Calculated properties

monoclinic Ca₂Ni₂Sr (C2/c); r2SCAN; electrons per atom (filled shells, Ni 3d): 9.1; band centre from the Fermi level (filled shells, Ni 3d): -1.52 eV
trigonal In₂La₂NiPt₃ (P3m1); r2SCAN; plasma frequency: 4.31 eV; rms Fermi velocity: 5.61 ×10⁵ m/s; resistivity times mean free path: 16.1 ×10⁻¹⁶ Ω m²; lowest plasma frequency: 3.04 eV; highest plasma frequency: 4.81 eV; resistivity times mean free path along best axis: 13.3 ×10⁻¹⁶ Ω m²
Mg6IrPd5 (Cmmm); r2SCAN; states at Fermi level with spin-orbit coupling: 0.30 per eV per atom
hexagonal B₃F₁₂Gd (P6₃/m); r2SCAN; volume: 12.3 Å³/atom